Simulation summary

We ran PBE on the (110) face of AlRu2Nb (P4/mmm) (film thickness 4.4 Å) and found that its surface energy is 2.19 J m-2.
We ran PBE on a neutral vacant Al site (VAl) in Rh2O3(II)-type alumina (O-rich environment, 40 atoms per supercell) and found that its E_f is 3.87 eV.
We ran PBE+D3(BJ) on GaInSeTe (P3m1) and found that its elastic stiffness coefficient c44 is 11.51 GPa and its Hill-averaged Poisson ratio is 0.255.
When the (001) surface of Al2Cu (C2/m) (9.0 Å film) is calculated with PET-OMAD-S (machine-learned potential), the surface energy is 0.84 J m-2.
We ran rVV10 on the (100) face of lithium hafnate (C2/m) (film thickness 4.7 Å) (remark: doubtful: it includes the strain energy of another functional's geometry) and found that its surface energy is 0.82 J m-2.
We ran PBE0@PBE on a nanosheet of Janus SnSSe (P3m1) (thickness of 2 layers) (remark: doubtful) and found that its electron affinity χ is 4.56 eV.
When the (001) face of SnNiAu (I4/mmm) (film thickness 12.5 Å) is calculated with PBEsol, the workfunction is 4.51 eV.
We ran PBE on the (11-20) face of Si3C (R3m) (film thickness 3.4 Å) and found that its electron affinity χ is 4.22 eV.
When Fe substituting for Ti (site 2 of 2) in hexagonal BaTiO3 (P63/mmc) (1 in 6) is calculated with PBE, the total spin magnetic moment of the cell is 4 μ_B and the largest atomic spin magnetic moment is 3.113 μ_B.
When a (001) thin film of potassium iodide (thickness of about 11 Å, with substitution of the outermost K by Cs) is calculated with HSE06@PBE, the electron affinity χ is 0.98 eV.
When Ni2PAs (C2/m) is calculated with PBEsol, the lowest zone-center optical phonon frequency (negative if imaginary) is 64.46 1/cm.
When the (11-20) face of AlGaO3 (R-3) (film thickness 9.9 Å) is calculated with HSE06@PBE, the electron affinity χ is 4.53 eV.
When Nb2Cr2CN (P4mm) is calculated with SevenNet-l3i5 (machine-learned potential) (remark: without LO-TO splitting), the maximum zone-center phonon frequency (no LO-TO splitting) is 670 1/cm.
We ran PBEsol on the (001) face of NaCl-type barium oxide (film thickness 14.0 Å) and found that its electron affinity χ is 1.18 eV. When BaO (Fm-3m) is measured, the electron affinity is 0.6 eV (approximate, oxide cathode, photoemission and absorption thresholds).
We ran PET-MAD-S 1.6+D3(BJ) (machine-learned potential) on the (100) surface of ZrO2 (Pca21) (5.3 Å film) and found that its surface energy is 1.56 J m-2. In experiments on ZrO2 (phase not stated), the mean surface energy is 0.6 J/m².
When a nanosheet of r-boron nitride (thickness of 4 layers) is calculated with non-SCC DFTB+LJ (tight binding), the harmonic mean of the directional hole effective masses is 0.657 m0.
When the (010) face of SnGeTe2 (Cm) (film thickness 4.3 Å) is calculated with LDA, the ionisation energy is 4.52 eV.
We ran PBE on Bi4P4Te3S3 (P2/m) (remark: doubtful: it includes the strain energy of another functional's geometry) and found that its alloy formation enthalpy from the R-3m parent compounds Bi2P2Te3 and Bi2P2S3 is -9.377 meV per atom.
We ran r2SCAN on Pb at the Ga position (PbGa) in GaInSc2O6 (R3) (1-in-4 replacement) and found that its energy of substitution is 3.58 eV.
When Zr2As3PS12 (Pm) is calculated with r2SCAN, the average ε∞ is 6.083 and the zero-frequency electronic refractive index (directional average) is 2.466.
We ran HSE06@PBE on the (110) face of zinc-blende gallium arsenide (F-43m) (film thickness 12.2 Å) and found that its electron affinity χ is 3.82 eV. Measurements on it find an electron affinity of 4.07 eV (single crystal, (110) face, photoelectric threshold minus gap).
When Li4Ag3NaSe4 (P-43m) is calculated with PBE, the bulk modulus K is 41 GPa.
We ran PBEsol on SnPt3 (R-3m) and found that its D(E) averaged from about 0.4 eV below to about 0.4 eV above EF is 0.313 states/eV per atom.
When SnSi2CGe2 (Imm2) is calculated with PBE, the D(E) averaged from about 0.2 eV below to about 0.2 eV above EF is 0.018 states/eV per atom.
We ran revPBE on the (001) face of C49 titanium disilicide (film thickness 7.1 Å) and found that its workfunction is 4.32 eV. As measured, TiSi2 (Fddd) has a work function of 3.95 eV.
When rock-salt RbCl (Fm-3m) is calculated with vdW-DF-cx (remark: doubtful: it includes the strain energy of another functional's geometry), the formation energy from the elements is -2.28 eV atom⁻¹. Measurements on it find a formation enthalpy of -430.5 kJ/mol (298 K).
When the (100) face of SnSiO4 (P-42_1m) (film thickness 11.3 Å) is calculated with rigid-ion Morse (force field), the surface energy is 1.46 J m-2.
When Au2Rb2I3Cl3 (P1) is calculated with r2SCAN, the ρ_calc is 4.835 g/cc, the mean nearest-neighbour distance is 2.632 Å, the lattice parameter a is 7.519 Å, the b is 7.563 Å, the lattice parameter c is 8.324 Å and the average distance between each I atom and its closest neighbour is 2.668 Å.
When the (001) face of Zn2PdPt (Cmcm) (film thickness 4.0 Å) is calculated with PBE (remark: doubtful: it includes the strain energy of another functional's geometry), the surface energy is 1.30 J m-2.
When the (010) surface of Ti2NbN3 (Immm) (6.5 Å film) is calculated with PET-OMat-S (machine-learned potential), the surface energy is 0.94 J m-2.
When the (10-10) face of wurtzite zinc sulfide (film thickness 13.1 Å) is calculated with r2SCAN (remark: doubtful: it includes the strain energy of another functional's geometry), the surface energy is 0.51 J m-2.
We ran PBEsol on Cu2Co3 (P-3m1) and found that its D(E) averaged from about 0.4 eV below to about 0.4 eV above EF is 0.760 states/eV per atom, its degree of spin polarisation around EF is -42.62 % and its largest atomic spin magnetic moment is 1.564 μ_B.